Computed values

formula; space group; case; method; Δn(1064 nm); shortest wavelength generated by phase-matched frequency doubling [nm]
Sr₂(BH₄)I₃; P3m1; wavelength: 1064; crystal optics for second-harmonic generation (r2SCAN's bands, shifted to HSE06's gap); 0.072; 387